First-principles data

r2SCAN run on InGaZnO₄ (amorphous, quench rate = 270 K/ps), Ga atom (bonded to 4 O; 1.91 Å from the defect) at an O vacancy (charge +2; the missing O was bonded to 2 In and 1 Ga; nearest metals Ga at 1.9 Å, In at 2.4 Å, In at 2.6 Å, Ga at 3.5 Å and Ga at 3.5 Å) (remark: not checked against measurements; a learned potential made the glass; without the cell's charged background, about 0.2 eV higher per unit of positive charge; with the core hole its sign may differ) finished: initial-state Ga 1s core-level shift (CLS) from the mean Ga binding energy in the defect-free film = 0.84 eV, initial-state chemical shift of the Ga 1s XPS binding energy from the same atom's defect-free value = 0.54 eV